Compound	Symmetry	System	Method	Energy of substitution [eV]
Pb3SnSeTe3	No. 123	bismuth-for-selenium substitution, 1 in every 4 substituted	PET-OMAD-S (machine-learned potential)	1.3